Calculated properties

Crystal	Symmetry	System	Theory	Remark	¹³C isotropic hyperfine parameter a_iso [MHz]	Axial component b of the carbon-13 hyperfine tensor (A∥ = a + 2b) [MHz]	Spin density integrated over the atom's Voronoi cell [electrons]
4H-SiC	P6₃mc	Co_Si, 4H polytype, charge -1, spin 2, on the hexagonal site of Si, about Cs symmetry, nucleus: C with 4 Si at 1.87 to 1.89 Å, 4.75 Å from the atom with the most spin, mean of 4 alike	PBEsol on HSE06 geometries	the ground state is unsure; not a gapped ground state in this method	2.35	0.80	0.024